- trigonal VSnS2Se2 (P-3m1): WC electronic density of states near the Fermi level (within about 0.2 eV) 0.574 states/eV per atom, spin polarization around the Fermi energy 67.44 %, maximum site-projected spin moment 1.412 μB